Computed values

loss of a neutral P atom on electron ionization of gaseous P(NH$_{2}$) to leave NH$_{2}$⁺ and 2 free electrons
functional: r2SCAN-D4//ωB97X-D3(BJ)
remark: not checked against measurements; a ground state's spin is unsure
thermochemical threshold energy at 0 K: 14.19 eV

gas-phase DEA reaction CrOBr + e⁻ → CrO⁻ + Br
functional: r2SCAN-D4//ωB97X-D3(BJ)
remark: not checked against measurements; a ground state's spin is unsure
thermochemical threshold energy at 0 K: 2.54 eV

the gas-phase dissociative electron attachment e⁻ + SiH(OH) → Si(OH)⁻ + H
functional: PBE0-D3(BJ)//ωB97X-D3(BJ)
remark: not checked against measurements
thermochemical threshold energy at 0 K: 2.47 eV

gas-phase ion-pair formation e⁻ + InMe2(OtBu) → InMe2⁺ + OtBu⁻ + e⁻
functional: ωB97M-V//ωB97X-D3(BJ)
remark: not checked against measurements
thermochemical threshold energy at 0 K: 7.52 eV